Calculated properties

With DFT-r2SCAN, we obtain for Y4CuSe2S in P2/m a principal EFG component V_zz at the Cu site of -4.24 ×10²¹ V/m², a Cu quadrupolar asymmetry parameter η_Q of 0.93, a magnitude of e²qQ/h at the Cu site of 22.6 MHz, a frequency of the uppermost Cu NQR line of 12.8 MHz, a principal EFG component V_zz at the S site of -1.13 ×10²¹ V/m² and a S quadrupolar asymmetry parameter η_Q of 0.78.